Crystal, Space group, Theory, Result
Co4Ni5, I4/mmm, MACE-MPA-0 (machine-learned potential), G_VRH 111.8 GPa; Hill Young's modulus EH 286.7 GPa; elastic stiffness c11 395.6 GPa; elastic stiffness c12 103.3 GPa; elastic stiffness c13 168.4 GPa; elastic stiffness c33 310.5 GPa
V6Cr5Al intermetallic, Immm, SevenNet-l3i5 (machine-learned potential), G_VRH 59.41 GPa; Hill Young's modulus EH 163.6 GPa; polycrystalline Poisson's ratio ν (Hill average) 0.377
Co6PdPt3Ni6, Fmm2, PET-OMat-S (machine-learned potential), G_VRH 95.02 GPa; Hill Young's modulus EH 241.9 GPa; highest Γ-point phonon frequency of the simulation cell 259.6 cm-1; ΔE_mix vs. Pmmm Co3Pt2Ni3 and Pmmm Co3Pd2Ni3 -1.742 meV per atom; polycrystalline Poisson's ratio ν (Hill average) 0.273; longitudinal sound velocity vl (polycrystalline) 5.045 km/s
ordered TiAuAl0.25In0.75, Imm2, PBEsol, G_VRH 50.99 GPa; Hill Young's modulus EH 135.6 GPa; highest Γ-point phonon frequency of the simulation cell 302.9 cm-1; ΔE_mix vs. P63/mmc TiAuAl and P63/mmc TiAuIn 5.118 meV per atom; polycrystalline Poisson's ratio ν (Hill average) 0.329; longitudinal sound velocity vl (polycrystalline) 4.336 km/s
hafnium zirconium bismuth antimonide HfZrBiSb, P-3m1, PET-OMAD-S (machine-learned potential), G_VRH 37.21 GPa; Hill Young's modulus EH 99.06 GPa; elastic stiffness c11 121.0 GPa; elastic stiffness c12 77.77 GPa; elastic stiffness c13 89.09 GPa; elastic stiffness c33 128.8 GPa
ordered Cs0.25Rb0.25Li0.5Br, Imm2, PET-OMAD-S (machine-learned potential), G_VRH 7.18 GPa; Hill Young's modulus EH 18.75 GPa; highest Γ-point phonon frequency of the simulation cell 365.0 cm-1; ΔE_mix vs. Immm RbLiBr2 and Immm CsLiBr2 2.334 meV per atom; polycrystalline Poisson's ratio ν (Hill average) 0.306; longitudinal sound velocity vl (polycrystalline) 2.671 km/s
tungsten molybdenum carbide W2Mo5C7, P-6m2, SevenNet-l3i5 (machine-learned potential), G_VRH 164.2 GPa; Hill Young's modulus EH 430.9 GPa; elastic stiffness c11 564.6 GPa; elastic stiffness c12 295.7 GPa; elastic stiffness c13 221.8 GPa; elastic stiffness c33 856.2 GPa
Cs2AuCuSeS, P1, PET-OMAD-S (machine-learned potential), G_VRH 6.13 GPa; Hill Young's modulus EH 16.25 GPa; polycrystalline Poisson's ratio ν (Hill average) 0.325; longitudinal sound velocity vl (polycrystalline) 2.178 km/s; polycrystalline transverse sound velocity 1.108 km/s; Debye temperature (elastic) 112.7 K
ordered Ga0.5Al1.5NP, P3m1, PET-OMAD-S (machine-learned potential), G_VRH 49.49 GPa; Hill Young's modulus EH 129.2 GPa; elastic stiffness c11 162.4 GPa; elastic stiffness c12 75.80 GPa; elastic stiffness c13 74.11 GPa; elastic stiffness c33 234.7 GPa
CdHg6SeTe6, Imm2, r2SCAN, G_VRH 13.84 GPa; Hill Young's modulus EH 37.35 GPa; polycrystalline Poisson's ratio ν (Hill average) 0.349; longitudinal sound velocity vl (polycrystalline) 2.834 km/s; polycrystalline transverse sound velocity 1.365 km/s; Debye temperature (elastic) 140.3 K
ordered CdAl1.5In0.5O4, R-3m, MACE-MPA-0 (machine-learned potential), G_VRH 64.76 GPa; Hill Young's modulus EH 170.1 GPa; highest Γ-point phonon frequency of the simulation cell 673.5 cm-1; ΔE_mix vs. Fd-3m CdIn2O4 and Fd-3m CdAl2O4 21.22 meV per atom; polycrystalline Poisson's ratio ν (Hill average) 0.313; longitudinal sound velocity vl (polycrystalline) 6.524 km/s
ZnHg2Se3, P1, PET-OMat-S+D3(BJ) (machine-learned potential), G_VRH 18.65 GPa; Hill Young's modulus EH 48.91 GPa; highest Γ-point phonon frequency of the simulation cell 236.8 cm-1; polycrystalline Poisson's ratio ν (Hill average) 0.311; longitudinal sound velocity vl (polycrystalline) 2.901 km/s; polycrystalline transverse sound velocity 1.519 km/s
Zr2Pd4ZnAl intermetallic, P-3m1, PET-OMat-S (machine-learned potential), G_VRH 45.23 GPa; Hill Young's modulus EH 122.5 GPa; elastic stiffness c11 208.8 GPa; elastic stiffness c12 117.6 GPa; elastic stiffness c13 90.83 GPa; elastic stiffness c33 238.2 GPa
cesium tantalum oxide Cs3TaO4, I-42m, MACE-MPA-0 (machine-learned potential), G_VRH 6.32 GPa; Hill Young's modulus EH 17.48 GPa; elastic stiffness c11 31.66 GPa; elastic stiffness c12 19.13 GPa; elastic stiffness c13 22.51 GPa; elastic stiffness c33 36.37 GPa
Fe5Sb2As2, Imm2, PET-OMat-S (machine-learned potential), G_VRH 49.94 GPa; Hill Young's modulus EH 126.1 GPa; highest Γ-point phonon frequency of the simulation cell 283.3 cm-1; ΔE_mix vs. Imm2 Fe5Sb4 and Imm2 Fe5As4 72.45 meV per atom; polycrystalline Poisson's ratio ν (Hill average) 0.262; longitudinal sound velocity vl (polycrystalline) 4.395 km/s
YNiAu, P21/c, MACE-MPA-0 (machine-learned potential), G_VRH 33.05 GPa; Hill Young's modulus EH 89.01 GPa; polycrystalline Poisson's ratio ν (Hill average) 0.347; longitudinal sound velocity vl (polycrystalline) 3.761 km/s; polycrystalline transverse sound velocity 1.823 km/s; Debye temperature (elastic) 227.8 K